Calculated properties

An O atom (neighbours In at 2.14 Å (which has 5 O), In at 2.16 Å (5 O), In at 2.21 Å (5 O), In at 2.23 Å (6 O); 2.68 Å from the defect) at an O vacancy holding one H (charge +1; as H on metal; the missing O was bonded to 4 In; nearest metals In at 2.1 Å, In at 2.2 Å, In at 2.3 Å, In at 2.8 Å and In at 3.8 Å) in non-crystalline In–Ga–Zn oxide with [In]:[Ga]:[Zn] = 4:1:1 was studied in r2SCAN ΔSCF (remark: not checked against measurements; a learned potential made the glass; without the cell's charged background, about 0.2 eV higher per unit of positive charge), where its O 1s core-level binding energy shift relative to the O average in the defect-free film equals 0.33 eV.
An O atom (bonded to 1 C at 1.45 Å and 1 Si at 1.68 Å with an angle of 118°; 2.3 Å from the defect's centre; 0.5 Å into the amorphous SiO2 from the interface) at an O vacancy (charge 0; 0.6 Å into the amorphous SiO2 from the interface) in a stack of SiO2 on 4H-SiC(11-20) was studied in HSE06 ΔSCF (remark: atoms' shifts narrowly missed their lab check; one small model of the interface), where its O 1s CLS vs. the same atom with the defect absent equals -0.14 eV.
Within LAK ΔSCF on r2SCAN geometries, an O atom (neighbours Ga at 1.87 Å (which has 4 O), In at 2.18 Å (6 O), In at 2.28 Å (6 O), In at 2.31 Å (6 O)) in non-crystalline In–Ga–Zn oxide with [In]:[Ga]:[Zn] = 3:2:1 (non-defective cell, melt-quench realization 5) (remark: not checked against measurements; a learned potential made the glass) is found to have an O 1s core-level binding energy shift relative to the O average in the defect-free film of 0.06 eV.
An O atom (bonded to 1 H at 0.98 Å, 1 Si at 1.66 Å and 1 Hf at 2.35 Å; bonded to the added H; 0.7 Å into the amorphous SiO2 from the interface) at interstitial H (charge +1; 0.9 Å into the amorphous SiO2 from the interface) in a stack of amorphous HfO2 film on amorphous SiO2 was studied in PBEsol ΔSCF on HSE06 geometries (remark: atoms' shifts narrowly missed their lab check; one small model of the interface), where its O 1s CLS vs. the same atom with the defect absent equals 2.78 eV, its initial-state term of ΔEB(O 1s) relative to the same atom in the defect-free model equals 2.15 eV and its final-state relaxation contribution to the O 1s BE shift vs. the same atom with no defect equals 0.63 eV.
Within HSE06 ΔSCF, an O atom (bonded to 2 Si at 1.61 to 1.63 Å with an angle of 159°; 2.3 Å from the defect's centre; 0.1 Å into the Si0.75Ge0.25 from the Si0.75Ge0.25/SiO2 interface at the channel's lower face) at a Si dangling bond (backed by two Ge and one O) with added S (charge 0; spin moment 1 μB; 0.8 Å into the amorphous SiO2 from the Si0.75Ge0.25/SiO2 interface at the channel's lower face) in a stack of HfO2/SiO2 on strained Si0.75Ge0.25(001) with the in-plane lattice constant of Si (remark: atoms' shifts narrowly missed their lab check; one small model of the interface; the alloy is an ordered stand-in; the mean of any spin-split line; includes this model's interface dipole) is found to have an O 1s core-level shift relative to the mean binding energy inside the defect-free amorphous SiO2 on the channel's upper face of -1.76 eV.
Within HSE06 ΔSCF on r2SCAN geometries, an O atom (neighbours Zn at 1.95 Å (which has 4 O), Zn at 1.99 Å (4 O), Zn at 2.01 Å (4 O), Zn at 2.11 Å (4 O)) in non-crystalline In–Ga–Zn oxide with [In]:[Ga]:[Zn] = 1:3:6 (non-defective cell, melt-quench realization 6) (remark: not checked against measurements; a learned potential made the glass) is found to have an O 1s core-level binding energy shift relative to the O average in the defect-free film of -0.10 eV.
An O atom (neighbours Ga at 1.76 Å (which has 4 O), Ga at 1.77 Å (4 O); 3.58 Å from the defect) at an O vacancy (charge +2; the missing O was bonded to 3 Ga and 1 Zn; nearest metals Ga at 2.4 Å, Ga at 2.4 Å, Ga at 2.5 Å, Zn at 2.7 Å and Zn at 3.0 Å) in a-Ga-Zn-O (cation ratio Ga:Zn = 2:1) was studied in LAK ΔSCF on r2SCAN geometries (remark: not checked against measurements; a learned potential made the glass; includes a lasting rearrangement of the glass; without the cell's charged background, about 0.2 eV higher per unit of positive charge), where its O 1s core-level binding energy shift relative to the O average in the defect-free film equals -0.62 eV.
Within r2SCAN ΔSCF, a copper dopant on a lanthanum site in A-La2O3 (charge 0, atom: O with 3 La at 2.27 to 2.33 Å, 2.5 Å from the defect) (remark: such values missed their lab check) is found to have an O 1s BE shift referenced to the same crystallographic site in the pristine host of -0.47 eV, an O 1s core-level shift with respect to the site-averaged pristine bulk value of -0.34 eV, an initial-state contribution to the O 1s core-level shift relative to the same site in the perfect crystal of -0.44 eV and a final-state contribution to the O 1s core-level shift relative to the same site in the perfect crystal of -0.03 eV.
A pair made of a carbon dopant on an oxygen site and a niobium dopant on a hafnium site in m-HfO2 (charge +3, on the O site with 3 Hf at 2.04 to 2.14 Å, atom: O with 1 C at 1.50 Å, 1 Nb at 2.12 Å and 2 Hf at 2.33 to 2.51 Å, 1.5 Å from the defect) was studied in HSE06 ΔSCF on r2SCAN geometries (remark: such values missed their lab check), where its O 1s BE shift referenced to the same crystallographic site in the pristine host equals 2.39 eV and its O 1s core-level shift with respect to the site-averaged pristine bulk value equals 2.13 eV.
Within r2SCAN ΔSCF on HSE06 geometries, an O atom (bonded to 3 Al at 1.79 to 1.85 Å; 2.3 Å from the defect's centre; 2.7 Å into the amorphous Al2O3 from the interface) at an O vacancy (charge +2; 2.8 Å into the amorphous Al2O3 from the interface) in a stack of Al2O3/Si(001) (remark: atoms' shifts narrowly missed their lab check; one small model of the interface; includes a wider rearrangement of the stack) is found to have a ΔBE(O 1s) vs. the interior mean of defect-free amorphous Al2O3 of 1.26 eV.
A pair made of a hafnium dopant on a zirconium site and a lanthanum dopant on a zirconium site in monoclinic ZrO2 [P2_1/c] (charge -1, atom: O with 2 Zr at 2.13 to 2.20 Å, 1 Hf at 2.14 Å and 1 La at 2.33 Å, 2.1 Å from the defect) was studied in HSE06 ΔSCF on r2SCAN geometries (remark: such values missed their lab check), where its O 1s BE shift referenced to the same crystallographic site in the pristine host equals -0.27 eV and its O 1s core-level shift with respect to the site-averaged pristine bulk value equals -0.02 eV.
An O atom (bonded to 3 Al at 1.77 to 1.80 Å; 2.2 Å from the defect's centre; 2.7 Å into the amorphous Al2O3 from the interface) at an O vacancy (charge +2; 1.7 Å into the amorphous Al2O3 from the interface) in a stack of Al2O3 film on a cation-terminated (001) In0.5Ga0.5As substrate was studied in PBEsol ΔSCF on HSE06 geometries (remark: atoms' shifts narrowly missed their lab check; one small model of the interface; the alloy is an ordered stand-in), where its O 1s CLS vs. the same atom with the defect absent equals 1.81 eV, its initial-state term of ΔEB(O 1s) relative to the same atom in the defect-free model equals 1.77 eV and its final-state relaxation contribution to the O 1s BE shift vs. the same atom with no defect equals 0.04 eV.